Computed values

MgSc2Zn [P4mm], (110) surface, 8.9 Å film by HSE06 → electron work function 3.22 eV
(110)-oriented Rh₂HfLa surface [P4/mmm, no. 123], t_film = 9.2 Å by r²SCAN → electron work function 3.15 eV
Al₂Mo₂Ti, (100) surface slab, slab thickness of about 10 Å, indexed in the ordered cell, Al atoms nearest the surface replaced with Co by PBEsol → electron work function 4.33 eV
(111)-oriented Sn₂Sc₆O surface [Fm-3m, no. 225], t_film = 10.2 Å by HSE06 → electron work function 3.85 eV
(10-10)-oriented PdCo₂ surface [P-62m, no. 189], t_film = 3.9 Å by HSEsol → electron work function 4.69 eV
(0001)-oriented Co₃Fe₄ surface [R-3m, no. 166], t_film = 17.0 Å by HSEsol → electron work function 4.04 eV
(11-20)-oriented TiBaH₄ surface [R-3m, no. 166], t_film = 3.4 Å by r²SCAN → electron work function 1.75 eV
(100)-oriented PtRh₂ surface [I4/mmm, no. 139], t_film = 6.8 Å by r²SCAN → electron work function 4.75 eV
PtNb₂, (101) surface slab, roughly 12 Å in thickness, outermost Nb sites occupied by V by HSE12s → electron work function 4.14 eV
(110)-oriented In₅Ag surface [P4/mmm, no. 123], t_film = 9.2 Å by HSE06 → electron work function 3.98 eV
(10-10)-oriented Zn₂Ag₃La surface [P6₃/mmc, no. 194], t_film = 11.8 Å by PBEsol → electron work function 3.98 eV
(100)-oriented Al₂Ni₂Y surface [I4/mmm, no. 139], t_film = 4.0 Å by r²SCAN → electron work function 3.85 eV
Au2Ag [Cmcm], (100) surface, 8.2 Å film by r2SCAN+D3(BJ) → electron work function 4.69 eV
(010)-oriented Cu₂NiTi surface [P2₁/m, no. 11], t_film = 5.6 Å by LDA → electron work function 4.27 eV
Co₃Ru₂, (001) surface slab, ~13 Å thick ({110} of the parent cubic lattice), outermost Ru replaced by Ir by LDA → electron work function 5.32 eV
(001)-oriented InPt₈ surface [I4/mmm, no. 139], t_film = 3.9 Å by HSE06 → electron work function 5.52 eV
RhAsP [P21/c], (001) surface, 5.5 Å film by r²SCAN → electron work function 4.99 eV
(100)-oriented AlTi₃ surface [I4/mmm, no. 139], t_film = 3.9 Å by LDA → electron work function 3.90 eV
Nb5In [P4/mmm], (110) surface, 4.8 Å film by PBEsol → electron work function 4.52 eV
(010)-oriented AuRbCsP surface [Ama2, no. 40], t_film = 11.4 Å by HISS → electron work function 2.15 eV
(100)-oriented Sn₅Se₅S surface [C2/m, no. 12], t_film = 18.3 Å by r2SCAN+SOC → electron work function 5.18 eV
(110)-oriented In₂PdZr surface [Cmcm, no. 63], t_film = 8.1 Å by MS1 → electron work function 3.40 eV
(110)-oriented CoRh₂Se₆ surface [C2/m, no. 12], t_film = 14.3 Å by r²SCAN → electron work function 5.43 eV
(101)-oriented AlZn₄Sc₅ surface [P4/mmm, no. 123], t_film = 13.0 Å by HSE06 → electron work function 3.62 eV